DFT results

hafnium oxide (HfO2) in Pca2_1, C–C complex (C(O)–C(O)), charge +1, spin 1/2, on the O site with 4 Hf at a mean 2.18 Å and the O site with 4 Hf at a mean 2.18 Å, about C1 symmetry, nucleus: Hf with 6 O at 1.97 to 2.48 Å and 2 C at 2.27 to 2.29 Å, 2.27 Å from the atom with the most spin
functional: PBEsol on HSE06 geometries
remark: the electron may be partly the host's own
integrated spin magnetization in the atom's Voronoi volume: 0.103 electrons

ordered Hf0.5Zr0.5O2 in Pc, W–La complex (W(Hf)–La(Zr)), polar orthorhombic phase, Hf and Zr in alternate (001) planes, charge -2, spin 3/2, about C1 symmetry, nucleus: O with 1 Hf at 2.03 Å and 2 Zr at 2.04 to 2.15 Å, 2.85 Å from the atom with the most spin
functional: r²SCAN on HSE06 geometries
integrated spin magnetization in the atom's Voronoi volume: 0.039 electrons

4H-SiC, pair made of a C vacancy and a vanadium dopant on a Si site, 4H polytype, charge -2, spin 1/2, on the hexagonal site of C and the quasi-cubic site of Si, about Cs symmetry, nucleus: Si with 4 C at 1.84 to 1.92 Å, 3.26 Å from the atom with the most spin, mean of 2 alike
functional: DD-PBE0 on HSE06 geometries
integrated spin magnetization in the atom's Voronoi volume: 0.008 electrons

Si, F–Se complex (F(i)–Se(Si)), charge 0, spin 1/2, about Cs symmetry, nucleus: Si with 4 Si at 2.36 to 2.37 Å, 5.83 Å from the atom with the most spin, mean of 6 alike
functional: PBEsol on HSE06 geometries
remark: probably depends on the cell's size; sensitive to the k-mesh
integrated spin magnetization in the atom's Voronoi volume: 0.005 electrons

monoclinic ZrO2 in P2_1/c, vacancy–Ga complex (V(O)–Ga(Zr)), charge +2, spin 1/2, on the O site with 3 Zr at a mean 2.09 Å, about C1 symmetry, nucleus: Ga with 5 O at 1.92 to 2.03 Å, part of the defect, 1.97 Å from the atom with the most spin
functional: r²SCAN on HSE06 geometries
integrated spin magnetization in the atom's Voronoi volume: -0.010 electrons